Simulation summary

formula; symmetry; system; theory; remark; result
ilmenite-type SnMgO3; -; hydrogen at an interstitial site, optimal growth conditions for forming the defect; r2SCAN with HSE06 band edges; further charges may be stable; "formation energy E_f of the defect with charge +1 for a Fermi level at the top of the valence band -1.99 eV; formation energy E_f of the defect with charge -1 for a Fermi level at the top of the valence band 6.76 eV"
Pb0.762Ba0.238TiO3; P4mm; random mixed crystal; DFT-r2SCAN; -; "enthalpy of mixing 3.0 meV/atom; interaction parameter Ω 0.083 eV per shared site; ρ_calc 7.26 g/cc; relative excess volume V^E/V_Vegard -0.6 %"
Sc2ZnO4 spinel; -; missing zinc atom; r2SCAN with HSE06 band edges; -; "double acceptor level (−/2−) above E_v 1.05 eV; double acceptor level (−/2−) below E_c 3.83 eV"
BaTeS3; Pnma; F on S's site, site 8d at 0.12 0.51 0.84, in the growth that favours it most; r2SCAN+rVV10 with HSE06 band edges; -; "formation energy E_f of the defect with charge +1 for a Fermi level at the top of the valence band 0.14 eV; formation energy E_f of the defect with charge 0 for a Fermi level at the top of the valence band 1.55 eV; formation energy E_f of the defect with charge -1 for a Fermi level at the top of the valence band 2.64 eV"